Simulation summary

monoclinic AlBNP in C2/m, no. 12, at 5 GPa by hybrid DFT (HSE06) → CBM effective mass 0.52 mₑ
triclinic C4F4S3 in P-1, no. 2 by r2SCAN+D3(BJ) (remark: doubtful) → CBM effective mass 2.89 mₑ
monoclinic InLuSr2Te4 in P2/m, no. 10 by mBEEF → CBM effective mass 0.44 mₑ
cubic Ne in Fm-3m, no. 225 by rVV10 → CBM effective mass 0.77 mₑ [experiment: Ne (solid, Fm-3m): electron mass 0.5 m_e (from Wannier series of Xe impurity, impurity exciton spectra)]